compound & system & functional & remark & result \\
\hline
single H atom inserted into amorphous Ti42Si8N50 & average over simulation cells, zero-point energy not included & r²SCAN & not checked against measurements; the glass itself settled at a site, which makes this unsure; a learned potential made the glass & solution energy at the most stable site (per atom, from H2 gas) -0.65 eV \\
gas-phase reaction MoOCl4 + H2O → MoOCl3(OH) + HCl & - & PBE0-D3(BJ) & - & magnitude of the transition state's imaginary frequency 665 cm-1; O-H distance in the transition state (breaking bond) 1.290 Å; Mo-Cl distance in the transition state (breaking bond) 2.889 Å; Cl-H distance in the transition state (forming bond) 1.486 Å; Mo-O distance in the transition state (forming bond) 2.052 Å \\
SiO2(101) (α-cristobalite, single SiOH: 4.9 nm⁻²) & surface O atom (bonded to Si, and to B of the adsorbate; 0.3 Å below the adsorbate-free surface's top heavy atom) beside the adsorbed product of the step O-BCl2* + H2O → O-BCl(OH)* + HCl (earlier: BCl3 binds at O-H and loses Cl as HCl), surface concentration Γ = 0.61 nm⁻² & HSE06 ΔSCF on r2SCAN+rVV10 geometries & its lab check passed, but had no case like this; the product may have lower forms & core-level O 1s binding energy (from the vacuum level of the adsorbate-free surface, calibrated to one measured line) 538.43 eV; core-level O 1s binding-energy shift (relative to the substrate's own line) 0.48 eV \\
β-ZrF4 (100) facet & reaction Zr(OCH3)3* + F* + CH3OH(g) → Zr(OCH3)4* + HF(g) at a top Zr atom (originally bonded to 6 F), surface unit cell of 1.54 nm² & RPBE//r2SCAN+rVV10 & not checked against measurements; a state may be metastable & reaction energy of the ligand's uptake 0.83 eV \\
rutile titanium dioxide & Mn_i & r2SCAN with HSE06 band edges & a lower state may be missing; less sure for a partly filled d or f shell; a charge may not be stable; an unsure finite-size correction; the host's gap is unsure & transition level above valence band (+7/+6) 0.06 eV; transition level below conduction band (+7/+6) 3.31 eV \\
gas-phase dissociation SiMe(OMe)2⁺ → Si(OMe)2⁺ + CH3 & - & ωB97M-V//ωB97X-D3(BJ) & not checked against measurements & dissociation energy at 0 K 4.36 eV \\
bare TiN(100) & reaction [C5H7O2]* + MoOF4 → F* + [C5H7O2]MoOF3* at a full inhibitor layer of acetylacetone (enol) (bound by Hacac → C5H7O2* + ½ H2; 3.4 per nm²), 1.78 nm² cell & rev-vdW-DF2//r2SCAN+rVV10 & not checked against measurements & transition-state energy (relative to the separated reactants) 0.29 eV; reaction energy (from the separated reactants to the adsorbed products) -0.56 eV \\
clean (110) surface of molybdenum & Si atom (bonded to 3 H and N, and to 3 Mo of the surface) of intact adsorbed SiH3(NiPr2), surface concentration Γ = 0.89 nm⁻² & r2SCAN+rVV10 & at best metastable, as a reacted form is lower & shortest bond length Si-H 1.49 Å; longest bond length Si-H 1.71 Å; bond length Si-N 1.85 Å; shortest bond length Si-Mo (to the surface) 2.54 Å; longest bond length Si-Mo (to the surface) 2.78 Å; height above the adsorbate-free surface's top heavy atom 2.0 Å \\
gas-phase dissociative ionization e⁻ + 2-C4F8 → CF3CFCF + CF3⁺ + 2 e⁻ & parent molecule: (E)-octafluoro-2-butene & PBE0-D3(BJ)//ωB97X-D3(BJ) & - & thermochemical threshold energy at 0 K 13.31 eV \\
clean Si0.5Ge0.5(001)-2×1 & band of the Si-H stretch of SiH bonded to two Ge and Si (one mode per cell) at the reacting site after the step SiH2Cl2(g) → SiHCl2* + H* (at the two atoms of one dimer (bare Si and bare Si)), 2.5 nm² supercell & PBEsol & the product may have lower forms & harmonic wavenumber 2092 cm-1 \\
the gas-phase dissociative ionization e⁻ + AsPhCl2 → AsPhCl⁺ + Cl + 2 e⁻ & - & ωB97M-V//ωB97X-D3(BJ) & not checked against measurements & thermochemical threshold energy at 0 K 10.74 eV \\
β-silicon nitride & Zn_Si, global-minimum configuration found for each charge state & HSE06 & not checked against measurements & transition level above valence band (-1/-2) 1.49 eV; pressure coefficient of the transition level's height above the valence band (-1/-2) 2 meV/GPa; pressure coefficient of the transition level's depth below the conduction band (-1/-2) 12 meV/GPa \\